Calculated properties

Q: What does LDA give for Sr2Ge3S8 [C2/m]?
A: The theoretical smallest direct gap is 0.400 eV.

Q: What does MS1 give for Fe4Si3Ge3 [C222]?
A: The theoretical smallest direct gap is 0.330 eV.

Q: What does vdW-DF2 give for Hf2ZrSe4Te2 [P-3m1] (remark: doubtful: the gap is so narrow that the bands may be crossed or inverted)?
A: The theoretical smallest direct gap is 0.396 eV.

Q: What does r2SCAN0 give for C13H16Ru [P-1]?
A: The theoretical smallest direct gap is 5.133 eV.

Task: estimate the LDA result for Cu2HgSiS4 [I-42m] (at 8 GPa).
Answer: theoretical smallest direct gap 0.719 eV

Task: estimate the HSE result for SrSO [Imm2] (on the lattice of CaSO).
Answer: theoretical smallest direct gap 2.826 eV

Q: What does HISS give for C12H16NiO2S8 [P-1]?
A: The theoretical smallest direct gap is 0.859 eV.

Task: estimate the HSE result for Sn2Te3 [P1] (+1% (001) biaxial strain).
Answer: theoretical smallest direct gap 1.035 eV, energy relative to the unstrained cell 0.664 meV/atom and mean in-plane stress, positive in tension 0.289 GPa

Task: estimate the HSE result for GaSiO3 [P-31m].
Answer: theoretical smallest direct gap 5.409 eV and hole mass (harmonic mean over directions) 0.590 m_e

Task: estimate the B1WC result for AuAlSe2 [R-3m].
Answer: theoretical smallest direct gap 2.676 eV

Q: What does LAK give for B4BiAsSb2 [Amm2] (-0.8% (001) biaxial strain)?
A: The theoretical smallest direct gap is 0.915 eV.

Q: What does GW (G₀W₀@r2SCAN) give for Ca2HfO4 [I4/mmm]?
A: The theoretical smallest direct gap is 5.768 eV.

Task: estimate the LDA+U result for Sr2CdF6 [Cmce].
Answer: theoretical smallest direct gap 4.384 eV

Q: What does CAM-B3LYP give for Cd3Mg3S2Se4 [P3m1] (-3% uniaxial strain along [11-20])?
A: The theoretical smallest direct gap is 4.764 eV.

Task: estimate the HISS+SOC result for C26H26Br2N2O3 [P-1].
Answer: theoretical smallest direct gap 1.744 eV

Q: What does rVV10 give for C28H30O2S2 [P-1] (at 2 GPa)?
A: The theoretical smallest direct gap is 0.601 eV.

Task: estimate the GGA-PBEsol result for MgCdS2 [P3m1] (on the lattice of MgZnS2).
Answer: theoretical smallest direct gap 2.221 eV

Task: estimate the GLLB-SC result for Rb2CaSe2O8 [R-3m] (-2.25% (0001) biaxial strain).
Answer: theoretical smallest direct gap 7.288 eV

Task: estimate the M06-SX result for Ag3NO3Se [R3c] (+1.5% [1-100] uniaxial strain).
Answer: theoretical smallest direct gap 2.345 eV

Q: What does HSE give for RbNa2AgO2 [I4/mmm] (on the lattice of CsNa2AgO2)?
A: The theoretical smallest direct gap is 3.584 eV.

Q: What does GW (G₀W₀@r2SCAN) give for 4H-ZnS?
A: The theoretical smallest direct gap is 3.569 eV and the median energy of the optical transitions is 7.712 eV.
As measured, it has a band gap of 3.85 eV (4H).

Q: What does GGA-PBEsol give for CsMg3ZnPAs2 [Pmm2] (-1.5% (010) biaxial strain)?
A: The theoretical smallest direct gap is 0.773 eV.

Q: What does HSE06+D3 give for Cu2BiSbS2Cl4 [Amm2]?
A: The theoretical smallest direct gap is 1.575 eV.

Task: estimate the evGW0@r2SCAN result for K3AlF6 [R-3].
Answer: theoretical smallest direct gap 11.37 eV